- bare TiN(100) slab, p-toluidine adsorbed, cell footprint 1.16 nm²: rev-vdW-DF2//r²SCAN+rVV10 (remark: not checked against measurements) molecular adsorption energy (negative if bound) -1.30 eV
- Al-terminated Al$_3$Ti(110) surface with one Al atom at 1.1 Å depth replaced by F, F moves off-site on relaxation: rev-vdW-DF2 height of F above the clean surface's top atoms 0.27 Å, displacement of F from the lattice site 1.90 Å, distance from F to the nearest Al 1.85 Å, distance from F to the nearest Ti 2.07 Å, Bader charge of F -0.91 e, largest displacement of a host atom 0.27 Å
- bare wurtzite ZnO(10-10), ordered monolayer of the phosphonic acid C8H19O3P (R-PO(OH)2 → RPO3H* + H*, R = octyl, H* on a surface anion): optB88-vdW on rev-vdW-DF2 geometries (remark: not checked against measurements; a small difference, which magnifies errors; at one density or more, protons moved, so the layer isn't quite the equation's product) reaction energy per added molecule (on going from 2.39 to 2.98 per nm², negative if favourable) -4.4 eV
- crystalline silicon (Fd-3m) with 7.7×10²⁰ cm⁻³ of thallium impurities occupying 1.56% of the lattice sites, neutral dopants on a regular lattice, r2SCAN cell of the dopant-free crystal, SOC off: r2SCAN (remark: not checked against measurements) Fermi level below the valence band edge (undoped host with as many holes in jellium) 0.257 eV
- glassy InGaZnO$_4$, O atom (bonded to 2 In and 1 Zn; 2.82 Å from the defect) at interstitial H (charge -1; as H on metal; nearest metals Zn at 1.8 Å, In at 2.0 Å, Ga at 2.8 Å, Ga at 3.1 Å and In at 3.2 Å): HSE06 on r²SCAN geometries (remark: such values missed their lab check; a learned potential made the glass; usually not the lowest form at this charge) quadrupole coupling C_Q of ¹⁷O -3.10 MHz
- aqueous C10H12N2O8⁴⁻, singlet; ligand, in any protonation state: ethylenediaminetetraacetate: B3LYP-D4/C-PCM with 12 explicit outer waters mean number of hydrogen bonds donated to the outer waters 0.0, mean number of hydrogen bonds accepted from the outer waters 13
- tellurantimony (diantimony tritelluride), $\mathrm{Ru_{i}}$, dopant-favourable growth limit, μ_Ru − μ_Ru(elemental) = -0.92 eV: r²SCAN+rVV10 with HSE06 band edges (remark: an unsure finite-size correction; a lower state may be missing; not checked against measurements) formation energy with Fermi level at valence band top (charge +1) 2.28 eV, formation energy with Fermi level at valence band top (charge 0) 2.49 eV, formation energy with Fermi level at valence band top (charge -1) 2.75 eV, formation energy with Fermi level at valence band top (charge -2) 2.89 eV, formation energy with Fermi level in mid gap 2.46 eV
- Co at the Σ5 (210)[001] symmetric tilt grain boundary in fcc Ir, substituting for Ir, 1.21 solute atoms per nm²: r²SCAN + Landauer transport (remark: this method missed its lab check on pure metals' clean boundaries; what a magnetic solute adds depends strongly on the functional; may not be converged) specific resistance of one spin channel alone (spin up) 1.06 fΩ m², specific resistance of one spin channel alone (spin down) 1.01 fΩ m²